First-principles data

In the lab, BaTiO3 (tetragonal, P4mm) shows a density of 6.08 g/cm³ (293 K). We ran DFT (r2SCAN) on rhombohedral BaTiO3 [No. 160] and found that its density is 5.94 g/cm3, its energy relative to competing phases is -40 meV atom⁻¹ and its cohesive energy per atom is 6.44 eV/atom.
We ran DFT (r2SCAN) on a (010) slab of orthorhombic ZrSnO3 [No. 55] and found that its depth of the conduction band minimum below the vacuum level in semilocal DFT is 2.19 eV and its ionization energy (IE) calculated with a semilocal XC functional is 4.83 eV.
When a dilute Rh solute in monoclinic Hf15RhSi16 [No. 8] is calculated with DFT (r2SCAN) (remark: with the Rh on Si), the dissolution energy of the dopant is -0.56 eV, the enthalpy of solution of the dopant at saturation is 1.08 eV, the dopant relaxation volume is 5.9 Å³ and the solute-vacancy binding energy is -0.43 eV.
When a (210) slab of half-Heusler HfCoBi (NSP calculation) is calculated with DFT (r2SCAN) (remark: may be polar), the specific surface energy is 1.83 J m-2.
We ran r2SCAN+rVV10 on a (100) slab of tetragonal ZnSb2O4 [No. 135] and found that its specific surface energy is 0.59 J m-2.
When hexagonal Zr2Fe3Ge [No. 194] is calculated with DFT (r2SCAN), the formation energy is -0.39 eV/atom.
When tetragonal Zr2Au3 [No. 129] is calculated with DFT (r2SCAN), the V/N is 19.2 Å³/atom.
We ran DFT (r2SCAN) on rhombohedral La3BiO6 [No. 148] and found that its V/N is 18.1 Å³/atom.
When Zr2Zn2Al [I4/mmm] is calculated with DFT (r2SCAN), the total magnetic moment per atom is 0.00 μ_B/atom.
When a (10-11) slab of trigonal SrMg2Sb2 [No. 164] is calculated with DFT (r2SCAN), the specific surface energy is 0.44 J m-2.
We ran DFT (r2SCAN) on hexagonal Ti3Nb2Ga3 [No. 193] and found that its total magnetic moment per atom is 0.00 μ_B/atom.
When a (110) slab of orthorhombic LuPt2Si [No. 62] is calculated with DFT (r2SCAN), the E_vac − EF is 4.36 eV.